DFT results

Formula & Space group & System & Method & Remark & Result \\
\hline
the aqueous reaction H2O + SiH2(OH)(SiH2SiH3) → SiH2(OH)2 + Si2H6 & - & undissociated molecules at 1 mol/L in pure water, no explicit solvent & PBE0-D3(BJ)/SMD//B3LYP-D4 & checked against only a few measurements & free-energy change ΔG from reactants to products at 25 °C -93.4 kJ mol⁻¹ \\
zinc-blende AlP & F-43m & Sn on Al's site, charge +1, no free-carrier scattering, 1e20 defects/cm³ & PBEsol (partly with r2SCAN force constants) + T-matrix and Boltzmann transport & the same calculation in r2SCAN missed its lab check on dopants that give free carriers; the defect's scattering is probably a little low & κ$_{L}$ (300 K, defect IFC perturbation only) 77.4 W/(m·K) \\
reaction Sc(N(CH3)2)3(g) + 3 Al(CH3)3(g) → Al3Sc(s) + 3 CH3NCH2(g) + 3 C2H6(g) + 3 CH4(g) & - & - & RPBE//rev-vdW-DF2 & this method missed its lab check, putting depositions too far uphill & electronic reaction energy ΔE$_{r}$ -1.57 eV; ΔG at 200 °C with each gas at 1 bar -3.73 eV; ΔG at 300 °C with each gas at 1 bar -4.18 eV; ΔG at 400 °C with each gas at 1 bar -4.61 eV \\
bare CoSi$_{2}$(111) slab whose topmost trilayer is Si–Co–Si & - & N atom (bonded to 2 H and C, and to Si of the surface) of intact adsorbed tBuNH2, adsorbed at an areal density of 0.91/nm² & r2SCAN ΔSCF on r2SCAN+rVV10 geometries & not checked against measurements & core-level N 1s binding-energy shift (relative to N bonded to 2 H and C in gaseous tBuNH2, after adding the adsorbate-free surface's work function) 1.00 eV; initial-state part of the N 1s shift (relative to N bonded to 2 H and C in gaseous tBuNH2, after adding the adsorbate-free surface's work function) 3.97 eV; final-state (screening) part of the N 1s shift (relative to N bonded to 2 H and C in gaseous tBuNH2, after adding the adsorbate-free surface's work function) -2.97 eV \\
gaseous Rh(SiH3)(CO)2 & - & name: dicarbonyl(silyl)rhodium & ωB97M-V//ωB97X-D3(BJ) & - & weight of the relaxed anion's excess-electron orbital outside the span of the occupied free-atom shells 6 %; √⟨r²⟩ of the excess-electron orbital at the anion's equilibrium structure 2.3 Å \\
bare W(110) & - & reaction Hf(NMe2)4 → C8H23HfN4* + H* (by C-H scission; Hf(NMe2)4 = tetrakis(dimethylamido)hafnium) at a full inhibitor layer of methanethiol (bound by MeSH → CH3S* + ½ H2; 8.1 per nm²), 1.48 nm² cell, gas at 10 Pa & transition-state theory on r2SCAN+rVV10 & not checked against measurements; a product has no bond to the surface, and might desorb; with estimated vibrations & log₁₀ of the net reaction rate per surface site (s⁻¹) at 150 °C, side reactions ignored -36.4; log₁₀ of the net reaction rate per surface site (s⁻¹) at 250 °C, side reactions ignored -30.8; log₁₀ of the net reaction rate per surface site (s⁻¹) at 350 °C, side reactions ignored -26.9 \\
interstitial oxygen in amorphous indium gallium zinc oxide (In:Ga:Zn = 3:2:1) & - & at a site where it rests at charge 0 as a peroxide ion, with O bonded to In at 2.13 Å, and O bonded to In at 2.26 Å, In at 2.36 Å, In at 2.37 Å, Fermi level at the conduction band minimum, against ½O2 & HISS & a learned potential made the glass; not checked against measurements, and a related check on crystals missed; a single hole may be bound too weakly; one site in one model & formation energy at charge -1 0.31 eV \\
am-InGaZnO$_{4}$ & - & O atom (bonded to 3 Ga at 1.84 to 1.96 Å), pristine, quenched model 7 & LAK on r2SCAN geometries & such values missed their lab check; a learned potential made the glass & ¹⁷O NMR quadrupolar coupling parameter C_Q 4.53 MHz \\
one Re atom on free-standing monolayer 1H-MoS2 with one Mo vacancy & - & - & RPBE on r2SCAN+rVV10 geometries & the same calculation in r2SCAN+rVV10 missed its lab check; a second code binds it more weakly & E$_{ads}$ at the most favorable site, referenced to the isolated atom, positive for binding 12.03 eV \\
decomposition of surface-bound CO$_{2}$ to surface-bound CO and O on Ru(10$\bar{1}$5) already carrying 8.9 O adatoms per nm² & - & surface cell area 1.35 nm² & harmonic transition-state theory on rev-vdW-DF2 & this method missed its lab check on clean surfaces' barriers; the layer rearranges into a higher form than its reference, and a lower one may exist; the barrier may be too high, as the path starts above the reactants' lowest state; the search may have missed a lower arrangement of the layer & log10(k$_{rev}$/s⁻¹) at 300 °C, per site at unit coverages 6.6 \\
the gas-phase dissociative ionization e⁻ + AlH(OMe)2 → Al(OMe)2⁺ + H + 2 e⁻ & - & - & PBE0-D3(BJ)//ωB97X-D3(BJ) & not checked against measurements & 0 K thermochemical limit for the reaction 10.41 eV \\
amorphous In-Ga-Zn-O (In:Ga:Zn = 1:2:1) & - & Zn atom (neighbours O at 1.93, 1.99, 2.05 and 2.08 Å; nearest metal Ga at 2.88 Å; 2.45 Å from the defect) at interstitial H (charge +1; as a hydroxyl; nearest metals Ga at 2.4 Å, Ga at 2.4 Å, Zn at 2.4 Å, Ga at 2.7 Å and Zn at 2.8 Å) & HSE06 ΔSCF on r2SCAN geometries & not checked against measurements; a learned potential made the glass; without the cell's charged background, about 0.2 eV higher per unit of positive charge & Zn 2p XPS binding energy shift vs. the mean over Zn atoms in the defect-free film 0.27 eV \\
SiH$_{3}$OH on the Si-terminated (110) surface of Mo$_{3}$Si & - & - & r2SCAN+rVV10//rev-vdW-DF2 & the same calculation in rev-vdW-DF2 missed its lab check & E$_{ads}$ (negative if bound) -1.72 eV; formation energy relative to H$_{2}$O(g), SiH$_{4}$(g) and H$_{2}$(g) -2.39 eV \\
interstitial O near the interface of HfO2/SiO2 on Si(110) & - & 0.7 Å into the amorphous SiO2 from interface 3, the second interface of SiO2 with HfO2, bonded to 1 Hf + 1 O at charge 0, bonded to 3 Hf at charge -2 & r²SCAN & one site in one model; shallow levels aren't counted; the defect moves or rebonds away from this site; its depth differs with its charge & stable charge q for E$_{V}$ ≤ E$_{F}$ ≤ E$_{C}$ of Si -2 e \\
reaction Al(CH3CH(CH3)O)(N(CH3)2)2* → Al(CH3CH(CH3)O)(N(CH3)2)* + N(CH3)2* on Al-terminated γ-TiAl(110) & - & - & RPBE//rev-vdW-DF2 & - & activation energy (E$_{a}$) relative to the adsorbed reactant state 0.52 eV; E$_{TS}$ relative to the gas-phase reactant -0.76 eV \\
aqueous cleavage of the Si-N bond of Si(NH2)3-NHSiH3 (a cluster model of silicon nitride) by water (helped by acetic acid) & - & 1 M etchant, 3 more waters treated explicitly, associative channel & ωB97M-V/C-PCM//B3LYP-D4 & this method missed its lab check; ωB97M-V's Si-N barriers are far below those from measured etch rates & Gibbs free energy of activation ΔG‡ at 25 °C for the greatest climb from the reactants or any previously reached minimum 46.4 kJ mol⁻¹; log₁₀(k$_{TST}$/s⁻¹) per bond (25 °C, [etchant] = 1 M) 4.7 \\
a-Al$_{2}$O$_{3}$ (7.2 OH/nm²) & - & Mo(CO)6 adsorbed on a full inhibitor layer of butylphosphonic acid (bound by BuPO3H2 + OH* → PC4H10O3* + H2O; 5.4 per nm²), less one molecule per cell,, 1.11 nm² supercell & r2SCAN+rVV10 & not checked against measurements; one patch of a glass that a learned potential made; the reference layer relaxed to a lower form; the slab has a lower form & molecular ΔE$_{ads}$ (negative for binding) -0.62 eV \\
gaseous [NiBr2]2 & - & - & PBE0-D3(BJ) & a ground state's spin is unsure & dipole moment of the molecule, μ 0.01 D; HOMO level -8.33 eV; computed ΔE$_{HOMO}$-LUMO 4.04 eV; zero-point energy (ZPE) 11.0 kJ mol⁻¹; standard molar entropy at 298 K 460 J/(mol K); calculated harmonic wavenumber of the strongest IR absorption band 339 cm⁻¹ \\
an extra W atom in amorphous Ir45Ta55 & - & relaxed from the largest voids, mean over sites & r²SCAN & not checked against measurements; a learned potential made the glass & E$_{sol}$ (ref. bulk W) 0.84 eV; saddle-point solution energy of the lowest-barrier hop vs. bulk W 2.46 eV \\
gas-phase reaction Pt(vtms)(CO)3 → Pt(CO)3 + SiMe3(vinyl) & - & vtms: vinyltrimethylsilane & PBE0-D3(BJ) & - & shortest Pt-C separation between the reactant's central atom and its leaving ligand 2.313 Å; longest Pt-C bond length to the leaving ligand in the reactant 2.342 Å; cumulative Wiberg-Mayer bond order of the leaving ligand to the remaining fragment 0.51; Bader charge of the leaving ligand in the reactant 0.06 e; non-ZPE-corrected dissociation energy to fragments in their unrelaxed geometries 131 kJ mol⁻¹ \\
m-HfO$_{2}$ & - & Na-for-Hf substitution, total spin moment of 1 μB in the -2 charge state and 0 μB in the -3 charge state & HISS & one charge is never the lowest (negative U); the host also self-traps holes; such values missed their lab check & vertical photoluminescence energy for hole capture at charge -3 0.40 eV; vertical photoionisation energy for hole release from charge state -2 3.69 eV \\
BCl(PH$_{3}$) → BCl + PH$_{3}$ (gas phase) & - & - & ωB97M-V//ωB97X-D3(BJ) & not checked against measurements; a ground state's spin is unsure; the neutral has a lower form & 0 K bond dissociation energy 0.01 eV \\
otherwise clean (10$\bar{1}$0)-oriented GaN surface & - & reaction CH3* + H* → CH4(g) (recombinative desorption) at two top atoms that surface each other across a trough (Ga-CH3 and N-H), 1.32 nm² surface cell & r2SCAN+rVV10 & - & zero-point correction to the activation barrier -0.14 eV; ZPE correction to the reaction energy, with separated products as the final state -0.07 eV \\
perovskite SrTiO3 with 1 Zn for Ti and 2 La for Sr in 4 formula units & - & lowest arrangement found, stress-free, space group P1 & PBEsol & not checked against measurements & frequency of the lowest optical mode at Γ in the 20-atom cell without LO-TO splitting 74 cm⁻¹; Gamma-point frequency of the top optical branch (20-atom cell, nonanalytic term omitted) 770 cm⁻¹ \\
polar orthorhombic ZrO$_{2}$ (space group 29) with cation-site Be at 3.12% and compensating O vacancies on 1.56% of the O sublattice & - & unstressed, one Zr$_{31}$BeO$_{63}$ special quasi-random structure, single-domain, long axis labelled 1, positive 3 along the polarization relative to the fluorite parent phase & LDA & not checked against measurements & elastic modulus C44 77 GPa; elastic modulus C55 68 GPa; elastic modulus C66 115 GPa \\
gaseous ZrI2 & - & name: zirconium diiodide & PBE0-D3(BJ)//ωB97X-D3(BJ) & not checked against measurements; a ground state's spin is unsure & electron affinity E(optimized neutral) − E(optimized anion) 1.49 eV \\
gas-phase ion-pair formation e⁻ + MoCp(CO)2(NO) → MoCp(CO)(NO)⁻ + CO⁺ + e⁻ & - & - & ωB97M-V//ωB97X-D3(BJ) & not checked against measurements & 0 K thermochemical limit for the reaction 14.72 eV \\
polar orthorhombic (Pca21) ZrO2 with Se on 1.56% of the anion sites & - & Zr$_{32}$O$_{63}$Se cell at its equilibrium lattice parameters & LDA & - & orientationally averaged static dielectric constant, clamped cell 25.2; ε$_{11}$^S (static, a = long axis) 22.0; ε$_{b}$ at fixed strain (static) 27.6; ε$_{c}$ at fixed strain (static, polar axis) 25.9 \\
reaction HfCl$_{4}$(NH$_{3}$)(g) + e⁻ → HfCl$_{3}$(NH$_{3}$)⁺(g) + Cl⁻(g) + e⁻ & - & - & CCSD(T)//ωB97X-D3(BJ) & not checked against measurements & 0 K thermochemical limit for the reaction 7.52 eV \\
Si3H8 adsorbed on Ru/Si-terminated CsCl-type RuSi(110) precovered with 1.2 dmbd per nm² & - & 1.7 nm² cell, dmbd: 2,3-dimethylbutadiene & optB88-vdW//rev-vdW-DF2 & the same calculation in rev-vdW-DF2 missed its lab check on clean surfaces; an adsorbate has partly split; it may split as it lands; the clean surface's cell may differ in width & change in adsorption energy relative to the clean surface (positive = weaker binding) 0.19 eV \\
Sc$_{5}$Pd$_{4}$Si$_{6}$ & Immm & r2SCAN-relaxed structure, a < b < c & PBEsol & - & specific Sharvin conductance, (001) plane 0.133 ×10¹⁵ S/m²; specific Sharvin conductance, (100) plane 0.276 ×10¹⁵ S/m²; specific Sharvin conductance, (010) plane 0.192 ×10¹⁵ S/m²; specific Sharvin conductance, (110) plane 0.264 ×10¹⁵ S/m²; specific Sharvin conductance, (101) plane 0.268 ×10¹⁵ S/m²; specific Sharvin conductance, (011) plane 0.178 ×10¹⁵ S/m² \\
gas-phase dissociative ionization e⁻ + BMe2(NCO) → BMe(NCO)⁺ + CH3 + 2 e⁻ & - & - & r2SCAN-D4//ωB97X-D3(BJ) & not checked against measurements & 0 K thermochemical limit for the reaction 10.40 eV \\